Computed values

Task: estimate the transition-state theory on HSE06-D3(BJ)//r2SCAN+rVV10 result for the reaction [C2H3O2]* + Ru(tmm)(CO)3 → [C2H3O2]Ru(tmm)(CO)2* + CO (Ru(tmm)(CO)3 = tricarbonyl(trimethylenemethane)ruthenium) at a full inhibitor layer of acetic acid (bound by AcOH + OH* → C2H3O2* + H2O; 4.1 per nm²), less one molecule per cell, on a-TiO₂ with a surface OH coverage of 4.1 per nm² (1.46 nm² periodic slab, gas held at 10 Pa) (remark: not checked against measurements; an unconfirmed saddle; one patch of a glass that a learned potential made; with estimated vibrations).
Answer: log10 of the net turnover frequency in s⁻¹ at 150 °C, neglecting competing reactions -15.5, log10 of the net turnover frequency in s⁻¹ at 250 °C, neglecting competing reactions -12.8 and log10 of the net turnover frequency in s⁻¹ at 350 °C, neglecting competing reactions -10.9

Task: estimate the HSE06 on r2SCAN geometries result for an O atom (bonded to 2 In and 1 Ga; 3.28 Å from the defect) at interstitial H (charge -1; as a hydroxyl; nearest metals Zn at 2.3 Å, Ga at 2.3 Å, In at 2.6 Å, Ga at 2.7 Å and Ga at 3.2 Å) in amorphous InGaZnO4 (remark: such values missed their lab check; a learned potential made the glass; it may ionize in a larger cell; metals trap two of the electrons, and in HSE06 such forms are almost never as stable as charge +1; includes a lasting rearrangement of the glass).
Answer: electric quadrupole coupling constant C_Q of the O-17 nucleus 6.33 MHz

Task: estimate the RPBE//rev-vdW-DF2 result for the reaction Ir(EtCp)(chd)* + O* → Ir(cyclo[C(CHCH3)CHCHCHCH])(chd)* + OH* on Ir(111) (chd: 1,3-cyclohexadiene) (remark: this method puts whole depositions too far uphill).
Answer: reaction energy E_rxn, non-interacting separate adsorbates -1.22 eV

Q: What does non-spin-polarized r2SCAN+rVV10//rev-vdW-DF2 give for the reaction RuO(OH)* → RuO* + OH* on RuAl(100) (remark: the same calculation in rev-vdW-DF2 missed its lab check; these minima needn't be the lowest)?
A: The intrinsic forward barrier from the minimum immediately before the transition state is 0.209 eV and the barrier of the reverse reaction from the nearest minimum on the product side of the transition state is 0.341 eV.

Q: What does DD-PBE0 + transition-state theory with r2SCAN prefactors give for an O vacancy in amorphous Ga-Zn oxide (Ga:Zn = 1:5) (150-atom sample no. 7) (remark: a learned potential made the glass; not checked against measurements; corrected for the glass's own relaxation)?
A: The log10(D [cm²/s]) (q = +2, T = 100 °C) is -21.9, the log10(D [cm²/s]) (q = +2, T = 200 °C) is -17.6, the log10(D [cm²/s]) (q = +2, T = 300 °C) is -14.8 and the log10(D [cm²/s]) (q = +2, T = 400 °C) is -12.8.

Task: estimate the transition-state theory on rev-vdW-DF2//r2SCAN+rVV10 result for the reaction Ru(EtCp)(NC4H4) → Ru(EtCp)* + NC4H4* (Ru(EtCp)(NC4H4) = (ethylcyclopentadienyl)(pyrrolyl)ruthenium) on bare Cu(111) (0.88 nm² cell, gas at 10 Pa) (remark: this method missed its lab check on sticking probabilities; a lower, reacted state exists; crowded by its periodic images; the product can fall back, so it assumes a further step that takes 1 s).
Answer: log10 of the net turnover frequency in s⁻¹ at 150 °C, neglecting competing reactions -5.9, log10 of the net turnover frequency in s⁻¹ at 250 °C, neglecting competing reactions -6.7, log10 of the net turnover frequency in s⁻¹ at 350 °C, neglecting competing reactions -7.7 and log10 of the net turnover frequency in s⁻¹ at 450 °C, neglecting competing reactions -8.4

Q: What does HSE give for the Va_O–Va_Si center in quartz (silicon(IV) oxide) (P3₂21) (charge -1, spin 1/2, about C1 symmetry, nucleus: Si with 4 O at 1.59 to 1.65 Å, 1.59 Å from the atom with the most spin) (remark: the isotropic part lacks core polarization)?
A: The smallest-magnitude principal value of the ²⁹Si hyperfine tensor is 21.0 MHz, the intermediate-magnitude principal value of the ²⁹Si hyperfine tensor is 24.9 MHz and the silicon-29 hyperfine interaction along the principal axis of strongest coupling is 27.2 MHz.

Q: What does r2SCAN+rVV10//rev-vdW-DF2 give for MoO(C₂H₅)Cl₃ on Mo(110) (remark: the same calculation in rev-vdW-DF2 missed its lab check; some starts fell apart, so it may be short-lived)?
A: The formation energy w.r.t. Mo(s) + CH₄(g) + HCl(g) + H₂O(g) + H₂(g) is -4.53 eV.

Q: What does r²SCAN give for a Ga atom (bonded to 4 O; 3.39 Å from the defect) at interstitial H (charge -1; as H on metal; nearest metals In at 1.8 Å, Ga at 2.1 Å, Ga at 3.1 Å, Ga at 3.4 Å and Ga at 3.7 Å) in amorphous In-Ga mixed oxide with a molar In-to-Ga ratio of 1:2 (remark: not checked against measurements; a learned potential made the glass; usually not the lowest form at this charge; without the cell's charged background, about 0.2 eV higher per unit of positive charge; with the core hole its sign may differ)?
A: The initial-state Ga 1s core-level shift (CLS) from the mean Ga binding energy in the defect-free film is -0.30 eV and the initial-state ΔBE(Ga 1s) vs. the same atom without the defect is -0.36 eV.

Q: What does HSE06 ΔSCF on r2SCAN+rVV10 geometries give for a C atom (in C6H6N; bonded to H and 2 C; one of 5 alike) of the adsorbed product of the step OH* + aniline → NHPh* + H2O on hydroxylated monoclinic HfO2(-111), with 2.3 terminal OH and 2.3 bridging OH per nm² (coverage 0.76 per nm²) (remark: not checked against measurements; the product may have lower forms)?
A: The core-level C 1s binding-energy shift (relative to C bonded to H and 2 C in gaseous aniline, 1.39 and 1.40 Å from its heavy neighbours) is -0.63 eV.

Task: estimate the PBEsol ΔSCF on r2SCAN+rVV10 geometries result for an F atom (in F4W; bonded to W, and to Ru of the surface; one of 2 alike) of the adsorbed product of the step WF5* → WF4* + F* (earlier: WF6 dissociates at its bond to F) on clean (0001) surface of ruthenium (θ = 0.99 nm⁻²) (remark: its lab check passed, but had no case like this; the product may have lower forms).
Answer: binding energy E_b of the fluorine 1s level with respect to the Fermi energy after calibration to one experimental line 684.67 eV

Task: estimate the RPBE result for pseudomorphic Au on Zr(0001) (remark: the same calculation in r2SCAN+rVV10 missed its lab check on wetting; the slab's magnetism may be an artefact).
Answer: formation energy per atom of monolayer 1 relative to the unstrained bulk metal (negative = wetting) -1.04 eV, formation energy per atom of monolayer 2 relative to the unstrained bulk metal 0.12 eV, formation energy per atom of monolayer 3 relative to the unstrained bulk metal 0.20 eV, surface energy change Δγ at 1 ML, with the film metal referenced to its bulk -1.80 J m⁻², −E_ads per atom for the first monolayer, relative to free atoms (positive = bound) 3.49 eV and energy change per atom on swapping the first monolayer with the substrate's outermost layer 0.58 eV